Within PET-MAD-S 1.6 (machine-learned potential), Ba4 Br1 F1 N2 (R-3m, no. 166) (remark: without LO-TO splitting) is found to have a highest zone-center phonon of 399 cm⁻¹.